orthorhombic Fe2Co3Ge(0 0 1) slab in Immm by r2SCAN => E_surf 1.8 J m-2
Ti4GaN2 in P63/mmc by r2SCAN => cell volume per atom 13 A^3/atom
Mg2Pt6B in P4/mmm, interstitial Mg by r2SCAN (remark: with one Pt atom pushed out of its site, with the framework broken) => binding energy Eb of one inserted Mg atom -1.04 eV
monoclinic HfTa5C5 in C2/m, compare: mixture by BEEF-vdW => formation energy calculated with the BEEF-vdW functional -0.645 eV atom⁻¹, σ(ΔEf) over the BEEF-vdW ensemble 0.178 eV atom⁻¹, spread in the energy relative to the mixture of competing phases 3 meV per atom, share of ensemble functionals that energetically favor it over the mixture of competing phases 0.00 %
brownmillerite Ba2In2O5, ion: Cu, by: interstitial, directions: 1 by a search for hops corrected in HSE06 (with a learned potential, which alone relaxed some or all structures) (remark: here with no correction for the supercell's size) => Em (Cu_i, lowest-barrier path, HSE06) 0.768 eV
alpha-Zn2P2O7 in C2/c by the study of doping limits (r2SCAN, against HSE06's band edges) => n-type doping limit below the conduction band minimum 1.24 eV
orthorhombic CsN3O4 in Pca2_1 by r2SCAN => shear modulus G 6 GPa, modulus of elasticity in tension 16 GPa
tetragonal Pt15CdSi8 in I-4m2 by r2SCAN => enthalpy of formation -0.7 eV atom⁻¹
orthorhombic BaLa2MgO5 in Immm by r2SCAN => high-frequency dielectric constant ε∞ (r2SCAN) 4.21
orthorhombic Y3CdN in Imma by r2SCAN => crystal density 5.85 g cm⁻³, energy relative to competing phases -57 meV per atom, cohesive energy 4.66 eV atom⁻¹, density of states at the Fermi energy 0.12 per eV per atom
monoclinic Ge64O in Cm, nonmagnetic calculation by r2SCAN+rVV10 => crystal density 5.31 g cm⁻³, cohesive energy 4.06 eV atom⁻¹
orthorhombic Hf2AlSi2 in Immm by r2SCAN => adsorption energy E_ads of H at the r2SCAN level -0.40 eV
monoclinic Ti8O9 in C2/m by r2SCAN => bulk modulus B0 201 GPa
orthorhombic BaAu(0 0 1) slab in Pnma by r2SCAN => E_surf 0.5 J m-2
rhombohedral ZnInAsSe(11-20) slab in R3m by RPBE => DFT-RPBE adsorption energy E_ads of H 0.58 eV
dolomite-type CaSn(BO3)2 by r2SCAN => hydrogenic donor binding energy 210.2 meV, hydrogenic donor radius 4.3 Å, static dielectric constant for point-charge screening 8.5
Cs8Cd8MnIn7F48 in P-1 by r2SCAN => bulk modulus B0 33 GPa
monoclinic Lu2WO6(0 1 3) slab in P2/c by band alignment (HSE06, as a correction to r2SCAN+rVV10) => HSE06 minimum band offset relative to rutile TiO2 -0.34 eV, HSE06 hole injection barrier from rutile TiO2 -0.34 eV, HSE06 electron injection barrier from rutile TiO2 at the most stable facet 1.70 eV
Ag2S3 in Fdd2 by HSE06 => theoretical Eg^dir 2.00 eV, theoretical band gap including spin-orbit coupling 1.97 eV
Mg2OsCu3 in R-3m by r2SCAN => net magnetization 0.0 μ_B/atom
monoclinic ordered W0.9375Mo0.0625B in C2 by r2SCAN => bulk modulus B0 358 GPa
Sc3Rh4Cu in R-3m by r2SCAN => crystal density 8.21 g cm⁻³, energy relative to competing phases -3 meV per atom, cohesive energy 5.56 eV atom⁻¹, density of states at the Fermi energy 0.39 per eV per atom
antiperovskite Y3SnC by r2SCAN => shear modulus G 68 GPa, modulus of elasticity in tension 161 GPa
trigonal In12(NF6)(PF6)11 in P-3m1 by r2SCAN => enthalpy of formation -2.4 eV atom⁻¹
Hf4NbC5 in R-3m, dilute N solute by PBEsol => C-site substitutional solution enthalpy of N -2.51 eV, heat of solution of nitrogen on the carbon sublattice at the solubility limit -0.19 eV, misfit volume of substitutional nitrogen on the carbon sublattice -1.4 Å3
GeSiS4 in I222, (210) surface by r2SCAN => E_surf 0.0 J m-2
ZrRhGa in P-62m by r2SCAN => shear modulus G 56 GPa, modulus of elasticity in tension 150 GPa
KFeH4P4O14 in P-1 by r2SCAN+rVV10 => crystal density 2.76 g cm⁻³, energy relative to competing phases -14 meV per atom, cohesive energy 4.93 eV atom⁻¹
monoclinic TeSe4 in Cc by r2SCAN+rVV10 => barrier height for layer gliding 3.75 meV Å⁻², interlayer sliding barrier (at the harder gap if there are two) 3.75 meV Å⁻²
tetragonal Ag2CuSbTe4 in I-42m, neutral V_{Cu} defect, Cu-rich growth conditions by r2SCAN+rVV10 => E_form 0.4 eV
monoclinic InSeS(1 0 2) slab in P2_1/c by band alignment in G0W0 (on r2SCAN's bands) => G0W0 ionization potential 6.77 eV, EA (G0W0, most stable surface) 4.70 eV
monoclinic HfNb2C3 in C2/m by r2SCAN => crystal density 9.54 g cm⁻³, energy relative to competing phases 0 meV per atom, cohesive energy 7.81 eV atom⁻¹, density of states at the Fermi energy 0.29 per eV per atom